Simulation summary

Ba$_2$Au$_3$ intermetallic (R$\bar{3}$m, #166)
functional: LDA
density of states within about 0.2 eV of the Fermi energy: 0.500 states/eV per atom

La₃AuN₃ (P4/mmm), under uniaxial strain of +2.25% in the [100] direction
functional: PET-OMAD-S (machine-learned potential)
strain energy per atom: 3.287 meV/atom
uniaxial stress (tension positive): 2.240 GPa

calcium copper zinc selenide CaCuZn$_2$Se$_4$ (I$\bar{4}$2m, #121), uniaxially strained by +1.2% along [110]
functional: r2SCAN
mean atomic volume: 25.0 Å³/atom

indium gallium magnesium oxide InGaMgO$_4$ (R3m, #160)
functional: PBEsol
elastic modulus C$_{33}$: 238.4 GPa
elastic modulus C$_{44}$: 67.16 GPa
ν (Hill average): 0.330
longitudinal sound velocity v$_l$ (polycrystalline): 6.587 km/s
transverse sound velocity v$_t$ of the polycrystalline aggregate: 3.318 km/s
θ$_D$ from the mean sound velocity: 488.5 K

ordered Mo$_{0.5}$W$_{0.5}$Si$_2$ (P4/nmm, #129), +1% biaxial strain parallel to (001)
functional: r2SCAN
density of states within about 0.4 eV of the Fermi energy: 0.091 states/eV per atom
strain energy per atom: 4.182 meV/atom
direction-averaged in-plane stress σ$_{ip}$ (positive for tension): 5.009 GPa

Pd$_5$Pt intermetallic (P$\bar{6}$2m, #189)
functional: HSE12s
calculated band gap: 0.00 eV

1T-PtS2 (P-3m1)
functional: rev-vdW-DF2
calculated E$_g$^dir: 0.662 eV

chromium germanide Cr$_7$Ge (I4/mmm, #139)
functional: PET-OMat-S (machine-learned potential)
frequency of the lowest Γ-point optical mode (negative values denote imaginary frequencies): 161.5 cm-1

ZrTa4Mo (Amm2), +1.5% biaxial strain in the (010) plane
functional: CHGNet 0.3.0 (machine-learned potential)
mean atomic volume: 18.7 Å³/atom

HfTe2 (P63mc)
functional: r2SCAN+rVV10
density of states within about 0.2 eV of the Fermi energy: 0.193 states/eV per atom

CrZrN2 (C2/m), spins up-up-down
functional: r2SCAN
total magnetic moment per atom: 0.22 μB/atom

CoNiAl$_2$ intermetallic (Amm2, #38)
functional: r2SCAN
reflectance (589 nm): 41.73 %
refractive index at 589 nm: 2.404
imaginary part of the refractive index at 589 nm: 2.217
refractive index at 193 nm: 1.696
imaginary part of the refractive index at 193 nm: 2.544

WCl3 (Pm-3m)
functional: PBEsol
remark: doubtful: a missing or small moment may come from starting with too little spin, or none
density of states within about 0.2 eV of the Fermi energy: 0.973 states/eV per atom
average v$_F$: 4.569 10⁵ m/s

MnFe$_4$Pd$_2$Ni intermetallic (P4/mmm, #123), uniaxially strained by +2.4% along [100]
functional: r2SCAN
cell length c: 14.39 Å
mass density: 8.690 g/cm³
mean NN distance: 2.603 Å
min. Ni–1NN distance: 2.515 Å
distance from nickel to the furthest atom in its first coordination sphere: 2.734 Å
strain averaged over the two transverse directions: -0.679 %

Fe$_3$Pd$_8$ intermetallic (C2/m, #12)
functional: HSE06
enthalpy of formation: -0.35 eV atom⁻¹

NbMo2Se4Te2 (P-6m2), +1.6% uniaxial strain along [11-20]
functional: TM
density of states within about 0.2 eV of the Fermi energy: 0.418 states/eV per atom
spin polarisation near the Fermi level: 0.75 %
maximum local spin moment: 0.197 μ_B

BaLaPt$_4$ intermetallic (F$\bar{4}$3m, #216)
functional: optPBE-vdW
density of states within about 0.2 eV of the Fermi energy: 0.713 states/eV per atom

osmium thallium bromide OsTlBr$_6$ (R$\bar{3}$m, #166), uniaxially strained by +1.5% along [11$\bar{2}$0]
functional: SCAN+rVV10
maximum local spin moment: 1.936 μ_B

GeSi7 (R-3m), +1.6% biaxial strain in the (0001) plane
functional: PBEsol
density of states within about 0.2 eV of the Fermi energy: 0.453 states/eV per atom
strain energy per atom: 5.500 meV/atom
direction-averaged in-plane stress σ$_{ip}$ (positive for tension): 2.471 GPa

RbYO2 (R-3m)
functional: PBEsol
mean atomic volume: 16.7 Å³/atom

Zr$_3$TaAu$_8$ intermetallic (Immm, #71)
functional: HISS
calculated band gap: 0.00 eV

TiFePtNi intermetallic (P4mm, #99), constrained to the MnFePtNi lattice
functional: PBEsol
density of states within about 0.2 eV of the Fermi energy: 0.985 states/eV per atom
average v$_F$: 2.416 10⁵ m/s
spin polarisation near the Fermi level: -69.34 %
maximum local spin moment: 2.508 μ_B

Fe2Co5Ni (I4/mmm), -3% uniaxial strain along [001], other dimensions held
functional: HSE06
remark: doubtful: the cells may be in different spin or electronic states, so their differences needn't come from the stated change
total magnetic moment per atom: 1.98 μB/atom

Pb$_5$CdSe$_3$Te$_3$ (P3m1, #156), constrained to the Pb$_5$ZnSe$_3$Te$_3$ lattice
functional: PBEsol
calculated band gap: 0.36 eV

Cs2RbLaF6 (Fm-3m)
functional: CAM-B3LYP
calculated E$_g$^dir: 10.70 eV

aluminum scandium indium nitride Al$_3$Sc$_2$In$_2$N$_7$ (I4/mmm, #139)
functional: PBEsol
reciprocal of the direction-averaged inverse hole effective mass: 0.534 mₑ

RaN2 (C2/c), -0.75% biaxial strain in the (010) plane
functional: HSE06
density of states within about 0.2 eV of the Fermi energy: 0.316 states/eV per atom

Fe$_3$In intermetallic (Fm$\bar{3}$m, #225)
functional: v2-sregTM
total magnetic moment per atom: 1.77 μB/atom

Sc$_2$HfPd intermetallic (P4/mmm, #123)
functional: HSE06
enthalpy of formation: -0.47 eV atom⁻¹

lead manganese tungsten oxide PbMnWO$_6$ (P312, #149), magnetic ordering: 90° spiral
functional: HSE06
maximum local spin moment: 2.959 μ_B

Zr$_6$AgAu intermetallic (Pm$\bar{3}$, #200), constrained to the Ti$_6$AgAu lattice
functional: PBEsol
density of states within about 0.2 eV of the Fermi energy: 1.045 states/eV per atom

Ti$_5$Ta intermetallic (P$\bar{6}$2m, #189), uniaxially strained by -1.2% along [0001]
functional: r2SCAN
mean atomic volume: 17.4 Å³/atom